DFT results

Calculations on orthorhombic SrSc2HfO6 [Pmc21, #26] with r2SCAN (remark: doubtful) yield a directionally averaged hole effective mass (harmonic mean) of 1.688 m₀.
With rev-vdW-DF2, we obtain for tetragonal Sn5Mg3O8 [P4mm, #99] a directionally averaged hole effective mass (harmonic mean) of 1.516 m₀.
Calculations on Mg2SbBr [P-6m2] with PBEsol (remark: doubtful: the gap is so narrow that the bands may be inverted) yield a directionally averaged hole effective mass (harmonic mean) of 0.402 m₀.
With LDA, we obtain for elpasolite cesium silver antimony chloride ((110)-plane biaxial strain: +1%) a directionally averaged hole effective mass (harmonic mean) of 0.342 m₀.
With rev-vdW-DF2, we obtain for rhombohedral SrPbSbI [R3m, #160] a directionally averaged hole effective mass (harmonic mean) of 0.522 m₀.
Calculations on In3AlN4 [Pm] with r2SCAN yield a directionally averaged hole effective mass (harmonic mean) of 0.278 m₀, a shear modulus (VRH average) of 68.57 GPa, a Young's modulus (Voigt–Reuss–Hill average) of 179.2 GPa, a Voigt-Reuss-Hill Poisson ratio ν_VRH of 0.306 and a Vickers hardness (empirical model) of 10.35 GPa.
Calculations on tetragonal Cu2AlGaS4 [I-4, #82] ((001)-plane biaxial strain: -3%) with PBE yield a directionally averaged hole effective mass (harmonic mean) of 0.504 m₀, a strain energy of 10.59 meV per atom and a mean in-plane stress (negative in compression) of -3.067 GPa.
Calculations on monoclinic LiAsSe2 [Cm, #8] with PBE (remark: doubtful) yield a directionally averaged hole effective mass (harmonic mean) of 0.266 m₀.